Simulation summary

## the gas-phase ligand exchange V(N(CH3)2)4 + Si2H6 → VH(N(CH3)2)3 + CH3N(CH3)SiH2SiH3
ωB97M-V//ωB97X-D3(BJ) results
remark: not checked against measurements; the saddle lies below the separated products
enthalpic barrier at 298 K from infinitely separated reactants along the doublet reaction path: 43.4 kJ/mol

## a-Al2O3/a-In3GaZn2O8 stack, Ga atom (bonded to 4 O at 1.80 to 1.91 Å; 2.5 Å from the defect's centre; 0.5 Å into the amorphous In3GaZn2O8 from the interface) at an O vacancy with added F (charge +1; 1.8 Å into the amorphous Al2O3 from the interface) in a stack
HSE06 results
remark: one small model of the interface; includes a wider rearrangement of the stack
ground-state intrinsic atomic orbital (IAO) charge on the gallium atom: 1.12 e

## amorphous InZnO_x (In/Zn = 2/1), O atom (bonded to 4 In; 2.73 Å from the defect) at an O vacancy holding one H (charge +1; as H on metal; the missing O was bonded to 3 In and 1 Zn; nearest metals In at 2.1 Å, In at 2.2 Å, In at 2.5 Å, Zn at 2.7 Å and In at 3.6 Å)
r2SCAN results
remark: not checked against measurements; a learned potential made the glass; includes a lasting rearrangement of the glass; without the cell's charged background, about 0.2 eV higher per unit of positive charge; with the core hole its sign may differ
O 1s binding energy shift without final-state effects, relative to the O average in the defect-free film: 0.73 eV
initial-state chemical shift of the O 1s XPS binding energy from the same atom's defect-free value: 0.08 eV

## Mo(CO)6/GaN(10-10), clean surface, associative (non-dissociative) adsorption at 1.01 nm⁻²
rev-vdW-DF2//r²SCAN+rVV10 results
remark: not checked against measurements
adsorption energy E_ads (negative = exothermic): -1.77 eV

## α-cristobalite SiO2(101) with a single-silanol surface concentration of 4.9 × 10¹⁴ cm⁻², reaction O-H* + Ti(OMe)4 → O-Ti(OMe)3* + MeOH (first ligand exchange), simulation cell of area 1.63 nm²
r²SCAN+rVV10 results
length of the newly formed Ti–O bond in the product: 1.85 Å

## vapor-phase conversion of SiHCl3 and In(CH3)3 into SiHCl2CH3 and In(CH3)2Cl by exchange of ligands
PBE0-D3(BJ)//ωB97X-D3(BJ) results
remark: not checked against measurements
activation enthalpy at 298 K relative to the separated reactants on the singlet surface: 68.1 kJ/mol

## Ru(0001), with a quarter layer of O in hcp hollows (2×2), C atom (bonded to 3 H and Si) of intact adsorbed SiMeCl3, coverage 0.99 per nm²
PBEsol ΔSCF on r²SCAN+rVV10 geometries results
remark: not checked against measurements; at best metastable, as a reacted form is lower
core-level C 1s binding-energy shift (relative to C bonded to 3 H and Si in gaseous SiMeCl3, after adding the adsorbate-free surface's work function): -0.95 eV

## monoclinic HfO2, pair made of Si replacing Hf and an interstitial Cu atom, charge 0, spin 1/2, about C1 symmetry, nucleus: Hf with 7 O at 2.04 to 2.24 Å, 5.13 Å from the atom with the most spin
r²SCAN on HSE06 geometries results
Voronoi spin population of the atom: 0.006 electrons

## antiferrodistortive SrTiO3, Al replacing Ti, μ_tot(q = 0) = 1 μB, μ_tot(q = -1) = 0 μB
HSE06 results
remark: one charge is never the lowest (negative U); depends on the cell's size; the host itself traps this carrier about as well; may include a distortion of the host itself
trap level E_t − E_v (0/-1): 0.31 eV
trap depth E_c − E_t (0/-1): 3.04 eV

## a single Ge adatom on Mo(211)
transition-state theory on r²SCAN+rVV10 results
remark: this method missed its lab check on barriers; the slab's magnetism may be an artefact
Γ_hop per path in the easiest direction at 25 °C: 6800 s⁻¹
Γ_hop per path in the easiest direction at 100 °C: 360000 s⁻¹
Γ_hop per path in the easiest direction at 250 °C: 3.4e+07 s⁻¹
Γ_hop per path in the easiest direction at 400 °C: 4.1e+08 s⁻¹

## gas-phase dissociation VCpF⁻ → VCp + F⁻
ωB97M-V//ωB97X-D3(BJ) results
remark: not checked against measurements; a ground state's spin is unsure; the ion is at best metastable; a dipole-bound anion wouldn't show in this basis
dissociation energy D_0: 3.24 eV

## amorphous In-Ga-Zn-O (In:Ga:Zn = 2:1:3), O atom (bonded to 1 In, 1 Ga and 2 Zn; 3.15 Å from the defect) at interstitial H (charge -1; as H on metal; nearest metals In at 1.9 Å, In at 2.5 Å, In at 2.5 Å, Zn at 2.5 Å and Ga at 2.7 Å)
r2SCAN results
remark: such values missed their lab check; a learned potential made the glass; usually not the lowest form at this charge
C_Q (e²qQ/h) of ¹⁷O: -2.15 MHz
EFG tensor asymmetry: 0.76